First-principles data

amorphous SiOCN with 11% H (modelled as Si40O40N18C10H14), reaction Si-C + HBr → Si-Br + H-C of one molecule with one Si-C bond, at one 1.84 Å bond picked as typical, with the attacked Si bonded to 1 O and 3 C, and the leaving C to 2 H and 2 Si at angles of 105°, 109° and 114° to the bond by rev-vdW-DF2 on r2SCAN+rVV10 geometries (remark: not checked against measurements; the glass is a bond-switching model) => energy of the pre-reaction complex relative to the gas-phase molecule and the bare glass -0.60 eV
As dangling bond with mixed Al/Ga/In back bonds (one of each) near the As-terminated In0.5Ga0.5As(001)/Al2O3 interface, 1.1 Å into the In0.5Ga0.5As from interface 1, the upper As-terminated (001) face of In0.5Ga0.5As against Al2O3, total charge 0, reaction: As-H + H′2 → As-H′ + HH′ by RPBE (remark: one path at one site in one model; an end point may not be fully relaxed; not checked against measurements) => initial state (IS) energy with the noninteracting neutral passivated defect and H2 gas molecule as the reference 0.90 eV
monoclinic HfO2, complex of hafnium-site tin and hafnium-site tantalum, charge 0, spin 1/2, about C1 symmetry, nucleus: Ta with 7 O at 1.92 to 2.21 Å, part of the defect, 3.45 Å from the atom with the most spin by HSE06 (remark: transition-metal guests' couplings missed their lab check; this charge is never the stable one; much of the isotropic part may be the PAW potential's error; the PAW potential made test molecules' isotropic parts too large; the orbital term is left out, and may be large; the isotropic part lacks core polarization; in a test radical the isotropic part was over 25% off the all-electron value) => isotropic hyperfine interaction parameter for tantalum-181 -62.1 MHz
solid Fe(C11H23ClGeN2)(CO)4 (C11H23ClGeN2 has SMILES CC(C)[N]1C(C(C)(C)C)=[N+](C(C)C)[Ge-]1[Cl]), orthorhombic molecular crystal in Pbca with 8 formula units in the unit cell by rev-vdW-DF2 => mean bond length ⟨d(Fe–C)⟩ 1.773 Å, mean bond length ⟨d(Fe–Ge)⟩ 2.302 Å, intermolecular d_min(Cl···H) 2.76 Å, intermolecular d_min(O···H) 2.53 Å, shortest intermolecular C···C distance 3.45 Å, intermolecular d_min(Fe···O) 4.39 Å